DFT results

binary-encounter-Bethe (BEB) theory on Hartree-Fock orbitals with an ωB97M-V threshold predicts that gaseous GaMe2(NC4H8) (name: dimethyl(pyrrolidino)gallium) (remark: not checked against measurements) has an electron-impact TICS at 8 eV of 0.0401 Å², an electron-impact TICS at 10 eV of 0.449 Å², an electron-impact TICS at 12 eV of 1.04 Å², an electron-impact TICS at 15 eV of 2.83 Å², an electron-impact TICS at 20 eV of 7.44 Å² and an electron-impact TICS at 30 eV of 14.1 Å².
binary-encounter-Bethe (BEB) theory on Hartree-Fock orbitals with an ωB97M-V threshold gives gaseous SrH (name: strontium monohydride) (remark: not checked against measurements) an electron-impact TICS at 8 eV of 2.32 Å², an electron-impact TICS at 10 eV of 3.86 Å², an electron-impact TICS at 12 eV of 5.16 Å², an electron-impact TICS at 15 eV of 6.43 Å², an electron-impact TICS at 20 eV of 7.45 Å² and an electron-impact TICS at 30 eV of 7.81 Å².
binary-encounter-Bethe (BEB) theory on Hartree-Fock orbitals with an ωB97M-V threshold gives gaseous CuCp(PMe3) (name: (cyclopentadienyl)(trimethylphosphine)copper) (remark: not checked against measurements; Hartree-Fock's electronic state may differ from DFT's) an electron-impact TICS at 8 eV of 0.489 Å², an electron-impact TICS at 10 eV of 1.49 Å², an electron-impact TICS at 12 eV of 2.50 Å², an electron-impact TICS at 15 eV of 4.31 Å², an electron-impact TICS at 20 eV of 8.77 Å² and an electron-impact TICS at 30 eV of 16.1 Å².
binary-encounter-Bethe (BEB) theory on Hartree-Fock orbitals with an ωB97M-V threshold gives gaseous SiH2(NEt2) (name: (diethylamido)dihydridosilicon) (remark: not checked against measurements) an electron-impact TICS at 8 eV of 0.227 Å², an electron-impact TICS at 10 eV of 0.628 Å², an electron-impact TICS at 12 eV of 1.12 Å², an electron-impact TICS at 15 eV of 2.50 Å², an electron-impact TICS at 20 eV of 6.11 Å² and an electron-impact TICS at 30 eV of 11.6 Å².
binary-encounter-Bethe (BEB) theory on Hartree-Fock orbitals with an ωB97M-V threshold predicts that gaseous Hf(MeCp)2(OMe) (name: methoxobis(methylcyclopentadienyl)hafnium) (remark: not checked against measurements; Hartree-Fock's electronic state may differ from DFT's) has an electron-impact TICS at 8 eV of 0.860 Å², an electron-impact TICS at 10 eV of 2.19 Å², an electron-impact TICS at 12 eV of 4.12 Å², an electron-impact TICS at 15 eV of 7.29 Å², an electron-impact TICS at 20 eV of 14.5 Å² and an electron-impact TICS at 30 eV of 25.2 Å².
binary-encounter-Bethe (BEB) theory on Hartree-Fock orbitals with an ωB97M-V threshold predicts that gaseous TaH3 (name: tantalum trihydride) (remark: not checked against measurements; Hartree-Fock's electronic state may differ from DFT's) has an electron-impact TICS at 8 eV of 0.0120 Å², an electron-impact TICS at 10 eV of 0.453 Å², an electron-impact TICS at 12 eV of 0.957 Å², an electron-impact TICS at 15 eV of 2.32 Å², an electron-impact TICS at 20 eV of 4.24 Å² and an electron-impact TICS at 30 eV of 6.24 Å².
binary-encounter-Bethe (BEB) theory on Hartree-Fock orbitals with an ωB97M-V threshold gives gaseous ZnMe(NiPr2) (name: (diisopropylamido)(methyl)zinc) (remark: not checked against measurements) an electron-impact TICS at 8 eV of 0.155 Å², an electron-impact TICS at 10 eV of 0.600 Å², an electron-impact TICS at 12 eV of 1.19 Å², an electron-impact TICS at 15 eV of 3.03 Å², an electron-impact TICS at 20 eV of 8.11 Å² and an electron-impact TICS at 30 eV of 15.7 Å².
binary-encounter-Bethe (BEB) theory on Hartree-Fock orbitals with an ωB97M-V threshold gives gaseous ZrO(OH) (name: hydroxooxozirconium) (remark: not checked against measurements; Hartree-Fock's electronic state may differ from DFT's) an electron-impact TICS at 8 eV of 0.379 Å², an electron-impact TICS at 10 eV of 0.917 Å², an electron-impact TICS at 12 eV of 1.33 Å², an electron-impact TICS at 15 eV of 2.23 Å², an electron-impact TICS at 20 eV of 3.83 Å² and an electron-impact TICS at 30 eV of 5.84 Å².
binary-encounter-Bethe (BEB) theory on Hartree-Fock orbitals with an ωB97M-V threshold gives gaseous Si(NCO) (name: (isocyanato)silicon) (remark: not checked against measurements) an electron-impact TICS at 8 eV of 0.250 Å², an electron-impact TICS at 10 eV of 0.690 Å², an electron-impact TICS at 12 eV of 1.08 Å², an electron-impact TICS at 15 eV of 1.97 Å², an electron-impact TICS at 20 eV of 3.45 Å² and an electron-impact TICS at 30 eV of 5.63 Å².
binary-encounter-Bethe (BEB) theory on Hartree-Fock orbitals with an ωB97M-V threshold gives gaseous Ru(NMe2)3 (name: tris(dimethylamido)ruthenium) (remark: not checked against measurements; its ionization threshold is unsure; Hartree-Fock's electronic state may differ from DFT's) an electron-impact TICS at 8 eV of 0.104 Å², an electron-impact TICS at 10 eV of 0.599 Å², an electron-impact TICS at 12 eV of 1.77 Å², an electron-impact TICS at 15 eV of 4.11 Å², an electron-impact TICS at 20 eV of 9.98 Å² and an electron-impact TICS at 30 eV of 19.0 Å².
binary-encounter-Bethe (BEB) theory on Hartree-Fock orbitals with an ωB97M-V threshold predicts that gaseous Ni(C2Me2)(CO)3 (name: (2-butyne)tricarbonylnickel) (remark: not checked against measurements; its ionization threshold is unsure; Hartree-Fock's electronic state may differ from DFT's) has an electron-impact TICS at 8 eV of 0.0688 Å², an electron-impact TICS at 10 eV of 0.293 Å², an electron-impact TICS at 12 eV of 0.749 Å², an electron-impact TICS at 15 eV of 1.65 Å², an electron-impact TICS at 20 eV of 4.37 Å² and an electron-impact TICS at 30 eV of 10.3 Å².
binary-encounter-Bethe (BEB) theory on Hartree-Fock orbitals with an ωB97M-V threshold predicts that gaseous Hf(NH2)2 (name: diamidohafnium) (remark: not checked against measurements; Hartree-Fock's electronic state may differ from DFT's; the spin-orbit correction may lower a closed shell slightly too much) has an electron-impact TICS at 8 eV of 0.757 Å², an electron-impact TICS at 10 eV of 1.77 Å², an electron-impact TICS at 12 eV of 2.75 Å², an electron-impact TICS at 15 eV of 4.20 Å², an electron-impact TICS at 20 eV of 6.35 Å² and an electron-impact TICS at 30 eV of 8.91 Å².
binary-encounter-Bethe (BEB) theory on Hartree-Fock orbitals with an ωB97M-V threshold gives gaseous ZnMe(NC4H8) (name: methyl(pyrrolidino)zinc) (remark: not checked against measurements) an electron-impact TICS at 8 eV of 0.113 Å², an electron-impact TICS at 10 eV of 0.547 Å², an electron-impact TICS at 12 eV of 1.08 Å², an electron-impact TICS at 15 eV of 2.81 Å², an electron-impact TICS at 20 eV of 6.57 Å² and an electron-impact TICS at 30 eV of 12.1 Å².
binary-encounter-Bethe (BEB) theory on Hartree-Fock orbitals with an ωB97M-V threshold predicts that gaseous RhCp(C2Me2)(CO) (name: (2-butyne)(carbonyl)(cyclopentadienyl)rhodium) (remark: not checked against measurements; Hartree-Fock's electronic state may differ from DFT's) has an electron-impact TICS at 8 eV of 0.187 Å², an electron-impact TICS at 10 eV of 0.948 Å², an electron-impact TICS at 12 eV of 2.27 Å², an electron-impact TICS at 15 eV of 4.67 Å², an electron-impact TICS at 20 eV of 10.1 Å² and an electron-impact TICS at 30 eV of 18.7 Å².
binary-encounter-Bethe (BEB) theory on Hartree-Fock orbitals with an ωB97M-V threshold gives gaseous Sn(tBu)(NMe2) (name: (tert-butyl)(dimethylamido)tin) (remark: not checked against measurements) an electron-impact TICS at 8 eV of 0.197 Å², an electron-impact TICS at 10 eV of 1.04 Å², an electron-impact TICS at 12 eV of 2.11 Å², an electron-impact TICS at 15 eV of 4.20 Å², an electron-impact TICS at 20 eV of 9.14 Å² and an electron-impact TICS at 30 eV of 16.3 Å².
binary-encounter-Bethe (BEB) theory on Hartree-Fock orbitals with an ωB97M-V threshold predicts that gaseous VI (name: vanadium monoiodide) (remark: not checked against measurements; its ionization threshold is unsure; Hartree-Fock's electronic state may differ from DFT's) has an electron-impact TICS at 8 eV of 0.147 Å², an electron-impact TICS at 10 eV of 0.814 Å², an electron-impact TICS at 12 eV of 2.26 Å², an electron-impact TICS at 15 eV of 4.27 Å², an electron-impact TICS at 20 eV of 6.65 Å² and an electron-impact TICS at 30 eV of 8.98 Å².
binary-encounter-Bethe (BEB) theory on Hartree-Fock orbitals with an ωB97M-V threshold gives gaseous IrCp(CNMe) (name: (cyclopentadienyl)(methyl isocyanide)iridium) (remark: not checked against measurements; Hartree-Fock's electronic state may differ from DFT's; a ground state's spin is unsure) an electron-impact TICS at 8 eV of 0.547 Å², an electron-impact TICS at 10 eV of 1.52 Å², an electron-impact TICS at 12 eV of 3.06 Å², an electron-impact TICS at 15 eV of 5.49 Å², an electron-impact TICS at 20 eV of 10.1 Å² and an electron-impact TICS at 30 eV of 17.1 Å².
binary-encounter-Bethe (BEB) theory on Hartree-Fock orbitals with an ωB97M-V threshold gives gaseous WCl(OH) (name: chloro(hydroxo)tungsten) (remark: not checked against measurements; Hartree-Fock's electronic state may differ from DFT's; a ground state's spin is unsure) an electron-impact TICS at 8 eV of 0.0313 Å², an electron-impact TICS at 10 eV of 0.387 Å², an electron-impact TICS at 12 eV of 0.933 Å², an electron-impact TICS at 15 eV of 2.11 Å², an electron-impact TICS at 20 eV of 4.42 Å² and an electron-impact TICS at 30 eV of 7.31 Å².
binary-encounter-Bethe (BEB) theory on Hartree-Fock orbitals with an ωB97M-V threshold predicts that gaseous InH2(PH3) (name: dihydrido(phosphine)indium) (remark: not checked against measurements) has an electron-impact TICS at 8 eV of 0.385 Å², an electron-impact TICS at 10 eV of 0.907 Å², an electron-impact TICS at 12 eV of 1.68 Å², an electron-impact TICS at 15 eV of 2.98 Å², an electron-impact TICS at 20 eV of 5.27 Å² and an electron-impact TICS at 30 eV of 7.99 Å².
binary-encounter-Bethe (BEB) theory on Hartree-Fock orbitals with an ωB97M-V threshold predicts that gaseous RhCp(NCMe) (name: (acetonitrile)(cyclopentadienyl)rhodium) (remark: not checked against measurements; Hartree-Fock's electronic state may differ from DFT's) has an electron-impact TICS at 8 eV of 0.726 Å², an electron-impact TICS at 10 eV of 1.93 Å², an electron-impact TICS at 12 eV of 3.42 Å², an electron-impact TICS at 15 eV of 5.90 Å², an electron-impact TICS at 20 eV of 10.5 Å² and an electron-impact TICS at 30 eV of 17.5 Å².
binary-encounter-Bethe (BEB) theory on Hartree-Fock orbitals with an ωB97M-V threshold predicts that gaseous InMe(NiPr2) (name: (diisopropylamido)(methyl)indium) (remark: not checked against measurements) has an electron-impact TICS at 8 eV of 0.245 Å², an electron-impact TICS at 10 eV of 0.836 Å², an electron-impact TICS at 12 eV of 1.65 Å², an electron-impact TICS at 15 eV of 3.68 Å², an electron-impact TICS at 20 eV of 9.12 Å² and an electron-impact TICS at 30 eV of 17.0 Å².
binary-encounter-Bethe (BEB) theory on Hartree-Fock orbitals with an ωB97M-V threshold gives gaseous Cu(CO)3 (name: tricarbonylcopper) (remark: not checked against measurements; Hartree-Fock's electronic state may differ from DFT's) an electron-impact TICS at 8 eV of 0.471 Å², an electron-impact TICS at 10 eV of 0.892 Å², an electron-impact TICS at 12 eV of 1.22 Å², an electron-impact TICS at 15 eV of 1.65 Å², an electron-impact TICS at 20 eV of 2.80 Å² and an electron-impact TICS at 30 eV of 5.72 Å².
binary-encounter-Bethe (BEB) theory on Hartree-Fock orbitals with an ωB97M-V threshold predicts that gaseous Hf(NCO)3 (name: tris(isocyanato)hafnium) (remark: not checked against measurements; Hartree-Fock's electronic state may differ from DFT's) has an electron-impact TICS at 8 eV of 0.0544 Å², an electron-impact TICS at 10 eV of 0.351 Å², an electron-impact TICS at 12 eV of 0.612 Å², an electron-impact TICS at 15 eV of 1.79 Å², an electron-impact TICS at 20 eV of 4.19 Å² and an electron-impact TICS at 30 eV of 8.98 Å².
binary-encounter-Bethe (BEB) theory on Hartree-Fock orbitals with an ωB97M-V threshold gives gaseous MgH(tBu) (name: (tert-butyl)hydridomagnesium) (remark: not checked against measurements) an electron-impact TICS at 8 eV of 0.0149 Å², an electron-impact TICS at 10 eV of 0.537 Å², an electron-impact TICS at 12 eV of 1.21 Å², an electron-impact TICS at 15 eV of 2.92 Å², an electron-impact TICS at 20 eV of 6.35 Å² and an electron-impact TICS at 30 eV of 10.9 Å².
binary-encounter-Bethe (BEB) theory on Hartree-Fock orbitals with an ωB97M-V threshold gives gaseous Ti(OMe)2 (name: dimethoxotitanium) (remark: not checked against measurements; Hartree-Fock's electronic state may differ from DFT's) an electron-impact TICS at 8 eV of 0.216 Å², an electron-impact TICS at 10 eV of 0.495 Å², an electron-impact TICS at 12 eV of 0.841 Å², an electron-impact TICS at 15 eV of 2.01 Å², an electron-impact TICS at 20 eV of 4.40 Å² and an electron-impact TICS at 30 eV of 8.12 Å².
binary-encounter-Bethe (BEB) theory on Hartree-Fock orbitals with an ωB97M-V threshold gives gaseous ZrCl(NMe2)2 (name: chlorobis(dimethylamido)zirconium) (remark: not checked against measurements; Hartree-Fock's electronic state may differ from DFT's) an electron-impact TICS at 8 eV of 0.483 Å², an electron-impact TICS at 10 eV of 1.00 Å², an electron-impact TICS at 12 eV of 1.90 Å², an electron-impact TICS at 15 eV of 4.16 Å², an electron-impact TICS at 20 eV of 9.02 Å² and an electron-impact TICS at 30 eV of 16.0 Å².
binary-encounter-Bethe (BEB) theory on Hartree-Fock orbitals with an ωB97M-V threshold gives gaseous MoCp2Me2 (name: bis(cyclopentadienyl)dimethylmolybdenum) (remark: not checked against measurements; Hartree-Fock's electronic state may differ from DFT's) an electron-impact TICS at 8 eV of 0.628 Å², an electron-impact TICS at 10 eV of 1.60 Å², an electron-impact TICS at 12 eV of 3.78 Å², an electron-impact TICS at 15 eV of 7.24 Å², an electron-impact TICS at 20 eV of 14.3 Å² and an electron-impact TICS at 30 eV of 24.4 Å².
binary-encounter-Bethe (BEB) theory on Hartree-Fock orbitals with an ωB97M-V threshold gives gaseous BiMe2 (name: dimethylbismuth) (remark: not checked against measurements) an electron-impact TICS at 8 eV of 0.215 Å², an electron-impact TICS at 10 eV of 0.878 Å², an electron-impact TICS at 12 eV of 1.92 Å², an electron-impact TICS at 15 eV of 3.32 Å², an electron-impact TICS at 20 eV of 5.93 Å² and an electron-impact TICS at 30 eV of 9.19 Å².
binary-encounter-Bethe (BEB) theory on Hartree-Fock orbitals with an ωB97M-V threshold gives gaseous Mo(C4H6)(CO)3 (name: (butadiene)tricarbonylmolybdenum) (remark: not checked against measurements; Hartree-Fock's electronic state may differ from DFT's) an electron-impact TICS at 8 eV of 0.188 Å², an electron-impact TICS at 10 eV of 1.27 Å², an electron-impact TICS at 12 eV of 2.49 Å², an electron-impact TICS at 15 eV of 4.30 Å², an electron-impact TICS at 20 eV of 8.14 Å² and an electron-impact TICS at 30 eV of 14.9 Å².
binary-encounter-Bethe (BEB) theory on Hartree-Fock orbitals with an ωB97M-V threshold predicts that gaseous IrCp(PF3) (name: (cyclopentadienyl)(trifluorophosphine)iridium) (remark: not checked against measurements; Hartree-Fock's electronic state may differ from DFT's; a ground state's spin is unsure) has an electron-impact TICS at 8 eV of 0.114 Å², an electron-impact TICS at 10 eV of 0.674 Å², an electron-impact TICS at 12 eV of 1.60 Å², an electron-impact TICS at 15 eV of 3.39 Å², an electron-impact TICS at 20 eV of 6.92 Å² and an electron-impact TICS at 30 eV of 13.2 Å².
binary-encounter-Bethe (BEB) theory on Hartree-Fock orbitals with an ωB97M-V threshold predicts that gaseous TiCp(NH2)2 (name: diamido(cyclopentadienyl)titanium) (remark: not checked against measurements; Hartree-Fock's electronic state may differ from DFT's) has an electron-impact TICS at 8 eV of 0.884 Å², an electron-impact TICS at 10 eV of 2.01 Å², an electron-impact TICS at 12 eV of 3.52 Å², an electron-impact TICS at 15 eV of 5.64 Å², an electron-impact TICS at 20 eV of 9.79 Å² and an electron-impact TICS at 30 eV of 15.7 Å².
binary-encounter-Bethe (BEB) theory on Hartree-Fock orbitals with an ωB97M-V threshold predicts that gaseous AsS (name: arsenic monosulfide) (remark: not checked against measurements) has an electron-impact TICS at 8 eV of 0.00913 Å², an electron-impact TICS at 10 eV of 0.339 Å², an electron-impact TICS at 12 eV of 0.856 Å², an electron-impact TICS at 15 eV of 2.29 Å², an electron-impact TICS at 20 eV of 4.19 Å² and an electron-impact TICS at 30 eV of 6.39 Å².